First-principles data

With PBEsol, we obtain for Ag1 Cu1 Y1 in Cmcm (remark: without LO-TO splitting) a highest-frequency Γ mode without LO–TO splitting of 183 1/cm.
With r2SCAN, we obtain for PdAgO2 in P63/mmc a calculated bandgap of 0.00 eV.
Calculations on CaHfIrAl in F-43m with PBEsol yield a lowest optical-branch frequency at the BZ center (negative for an imaginary mode) of 128.4 1/cm, a mean electronic dielectric constant ε∞ of 21.14, an absorption edge at α = 10 μm⁻¹ of 1.645 eV, an optical reflectivity at a wavelength of 589 nm of 63.82 %, a refractive index n (λ = 589 nm) of 5.632 and an extinction coefficient at 589 nm of 4.276.
Calculations on Cd2 Hg2 S5 Zn1 in I-4m2 with Stillinger-Weber (force field) yield a lowest optical-branch frequency at the BZ center (negative for an imaginary mode) of 40.76 1/cm.
With PET-OMat-S (machine-learned potential), we obtain for Cu1 Mo1 V2 in Fm-3m an E_form of 0.11 eV atom⁻¹.
Calculations on Ag1 F6 Ga1 Rb2 in P-3m1 with PBEsol yield an εs of 6.2.
Calculations on Sr2RuInO6 in Fm-3m with r2SCAN (remark: not the ground state) yield a highest spin moment of any atom of 1.777 μB.
With r2SCAN, we obtain for Al3 Co1 Ti2 in R-3m (under 8 GPa pressure) a lowest optical-branch frequency at the BZ center (negative for an imaginary mode) of 126.9 1/cm.
Calculations on N1 Sn2 Zn1 in C2/m with PET-MAD-S 1.6 (machine-learned potential) yield a lowest optical-branch frequency at the BZ center (negative for an imaginary mode) of -293.5 1/cm.
Calculations on Al6 Ba1 Pt1 in P4/mmm with PET-OMAD-S (machine-learned potential) yield an isotropic shear modulus μ (Hill approximation) of 40.87 GPa, an E_Hill of 102.8 GPa, a C11 of 130.2 GPa, a C12 of 30.10 GPa, a C13 of 50.09 GPa and a C33 of 115.9 GPa.
Calculations on Fe2 O9 Pb1 Sr3 in P-3m1 with LDA (remark: doubtful: it includes the strain energy of another functional's geometry) yield an E_form of -2.20 eV atom⁻¹.
With r2SCAN, we obtain for Ir1 Ni1 in Pmmn (constrained to the IrRh lattice) a bulk resistivity at room temperature of 20.2 μΩ·cm.